## 4H-carborundum (P6₃mc, no. 186), arsenic incorporated on the silicon sublattice next to a carbon self-interstitial, polytype 4H, total charge Q = 0, local symmetry Cs
r²SCAN results
bond length C-C (at the defect): 1.402 Å
net spin moment: 1 μB